Calculated properties

HSE06 gives substitutional B on the C site (BC) in 4H-SiC (4H polytype, charge 0, spin 1/2, on the quasi-cubic site of C, about C1 symmetry, nucleus: C with 4 Si at 1.87 to 1.90 Å, 3.15 Å from the atom with the most spin) a ¹³C Fermi contact term a of 2.35 MHz, a dipolar ¹³C hyperfine coupling constant T (A∥ = a_iso + 2T) of 2.77 MHz, a ∫(ρ↑ − ρ↓) dV over the atom's Voronoi cell of 0.022 electrons, an integrated s spin density inside the atomic PAW sphere of 0.001 electrons and a local p-channel spin population (PAW-sphere projection) of 0.014 electrons.